First-principles data

compound & system & functional & remark & result \\
\hline
monoclinic (P21/c) Hf0.5Zr0.5O2 with Lu on 12.5% of the cation sites and compensating vacancies on 3.12% of the O sites & stress-free, one quasi-random Hf14Zr14Lu4O62 cell & DFT-LDA & not checked against measurements & total energy difference with respect to the polar Pca2_1 polymorph -23.4 meV per formula unit \\
reaction Rh(cod)(Cp)* + H* → Rh(cod)* + CpH* on Rh(111) precovered with 5.1 H per nm² & 1.57 nm² cell, cod: 1,5-cyclooctadiene & rev-vdW-DF2 & this method missed its lab check on clean surfaces' barriers; the path may rise further; a lower path may have been missed; only an estimate, as no saddle converged & reaction barrier referenced to the separately adsorbed reactants 0.80 eV \\
non-crystalline In–Ga–Zn oxide with [In]:[Ga]:[Zn] = 5:1:6 & Zn atom (neighbours O at 1.91, 1.91 and 2.05 Å; nearest metal Zn at 2.87 Å; 1.92 Å from the defect) with the most spin in its sphere at an O vacancy (charge +1; the missing O was bonded to 1 In and 2 Zn; nearest metals Zn at 1.9 Å, Zn at 1.9 Å, In at 2.3 Å, Zn at 2.8 Å and Zn at 3.1 Å) & r2SCAN meta-GGA & a learned potential made the glass; it may ionize in a larger cell; this form is never the stable one in HSE06 & atomic s spin population ρ$_{s}$ in the PAW sphere 0.034 electrons; on-site p spin magnetisation within the PAW radius 0.039 electrons; spin-up minus spin-down d occupation in the atom's PAW sphere 0.012 electrons \\
polar orthorhombic HfO$_{2}$ doped with 6.25% Y (cation-site basis) with both compensating (1.56%) and uncompensated (3.12%) vacancies on the O sites & fully relaxed Hf$_{30}$Y$_{2}$O$_{61}$ supercell, one special quasi-random structure & DFT-LDA & not checked against measurements; an electronic state is unsure & ε$_{r}$^S (static, mean) 21.3; mean high-frequency relative permittivity 5.57; ε$_{a}$ at fixed strain (static, long axis) 19.4; κ along b (static, fixed strain) 22.8; ε$_{33}$^S (static, polar axis c) 21.8 \\
reaction Ru(EtCp)(dmpd)* → Ru(EtCp)* + dmpd* on Ru(0001) precovered with 0.6 (EtCp) per nm² & 1.59 nm² cell, dmpd: 2,4-dimethylpentadienyl & harmonic transition-state theory on optB88-vdW//rev-vdW-DF2 & the same calculation in rev-vdW-DF2 missed its lab check on clean surfaces' barriers; any barrier to entering the layer is left out; only an estimate, as no saddle converged; may be too fast, as any rise to the separated fragments isn't counted & log10 of the reactive sticking coefficient at 300 °C, neglecting site blocking by the layer 0.0 \\
yttrium and tantalum co-doped tetragonal-phase ZrO$_{2}$ (P42/nmc), at 12.5% and 12.5% of cation sites, respectively & fully relaxed Zr$_{24}$Y$_{4}$Ta$_{4}$O$_{64}$ supercell, one special quasi-random structure & DFT-LDA & the same calculation in r2SCAN+rVV10 missed its lab check & ε$_{r}$^S (static, mean) 34.3; minimum principal value of the static relative permittivity tensor at fixed strain 25.7; intermediate principal static dielectric constant at constant strain 37.9; ε$_{max}$^S (static, largest principal value) 39.4 \\
migration of the H atom deeper into Pd at its (111) surface & H areal density 1.7 nm⁻², from the energetically preferred site in the top 2.15 Å to that 2.15–4.3 Å below the surface & r2SCAN+rVV10 on rescaled rev-vdW-DF2 geometries & - & zero-point-exclusive overall barrier height 0.33 eV \\
α-cristobalite SiO$_{2}$ (101) with silanol number α$_{OH}$ = 4.9 nm⁻² (single silanols) & N atom (in C6H20HfN3O3Sn; bonded to 2 C and Hf; one of 2 alike) of the adsorbed product of the step Sn-O-H* + Hf(NMe2)4 → Sn-O-Hf(NMe2)3* + HNMe2 (earlier: SnCl4 binds at O-H and loses Cl as HCl, then H2O replaces the grafted group's Cl with OH, releasing HCl (three times)), adsorption density 0.61 nm⁻² & r2SCAN+rVV10 & the product may have lower forms & smallest bonded N–C distance 1.44 angstrom; longest N–C bond length 1.46 angstrom; nitrogen–hafnium bond length 2.04 angstrom; z − z(top heavy atom of the adsorbate-free surface) 3.5 angstrom \\
bare (-111) surface of monoclinic ZrO$_{2}$ & Si atom (in H2ISi; bonded to 2 H and I, and to O of the surface) of reacted SiH2I2 (split into H2ISi (on O and Zr) and I (on Zr)), adsorption density 0.75 nm⁻² & r2SCAN+rVV10 & other products may be lower & silicon–hydrogen bond length 1.48 angstrom; silicon–iodine bond length 2.51 angstrom; Si(adsorbate)-O(surface) bond distance 1.62 angstrom; z − z(top heavy atom of the adsorbate-free surface) 1.7 angstrom \\
the aqueous cleavage of the Si-N bond of Si(NH2)(OH)2-NH2 (a cluster model of silicon nitride) by OH⁻ & 3 further explicit waters, etchant at 1 mol/L, associative path & ωB97M-V/SMD//B3LYP-D4 & this method missed its lab check & Gibbs free energy change for forming the third intermediate (adduct) from the isolated reactants at 25 °C 3.8 kJ mol⁻¹; ΔG‡ of TS4 (H transfer) measured from the separated reactants at 25 °C 26.0 kJ mol⁻¹; ΔG(INT4) vs. separated reactants (adduct, 25 °C) 12.5 kJ mol⁻¹; free-energy difference at 25 °C (fifth intermediate, an adduct, minus separated reactants) 9.3 kJ mol⁻¹; ΔG of the product complex vs. separated reactants (25 °C) -48.1 kJ mol⁻¹ \\
gaseous BMe & - & PBE0-D3(BJ) & - & coordination bond length B-C, central atom to ligand 1.530 angstrom; partial charge on the central B from IAO population analysis 0.11 e; net Bader charge on the B center 0.74 e \\
NaCl-type GaN with 25% Mg and 12.5% Ta substitution on the cation sublattice & fully relaxed Ga$_{30}$Mg$_{12}$Ta$_{6}$N$_{48}$ supercell, one special quasi-random structure & r2SCAN+rVV10 & not checked against measurements & a-axis lattice parameter 4.278 angstrom \\
gas-phase DI channel e⁻ + GaI$_{2}$ → 2e⁻ + GaI⁺ + I & - & r2SCAN-D4//ωB97X-D3(BJ) & not checked against measurements & 0 K thermochemical limit for the reaction 10.33 eV \\
gaseous Co(SiCl3)(CO)3 & name: tricarbonyl(trichlorosilyl)cobalt & ωB97M-V//ωB97X-D3(BJ) & - & spin multiplicity of the lowest electronic state 1 \\
a free-standing (100) film of 2 cation layers cut from body-centred tetragonal (P42/mnm) ZnO & indexed on a 5.5 × 5.5 × 3.3 Å cell, bare & one-shot HSE06 on r2SCAN+rVV10 orbitals and geometries & this method missed its lab check; the k-mesh can miss a band edge & ionisation energy from the bulk band edge (mean of both faces) 6.86 eV \\
Al adatom on Al-terminated fluorite PtAl2(111) & without reconstruction, thermodynamically most stable termination & PBEsol + transition-state theory with r2SCAN vibrations & the same calculation in r2SCAN missed its lab check on pure metals' adatoms & log10 D$_{defect}$ (cm²/s) at 300 °C -9.7; log10(δD_s / cm³ s⁻¹) at 100 °C, stoichiometric crystal -25.0; log10(δD_s / cm³ s⁻¹) at 300 °C, stoichiometric crystal -19.4; log10(δD_s / cm³ s⁻¹) at 400 °C, stoichiometric crystal -17.8 \\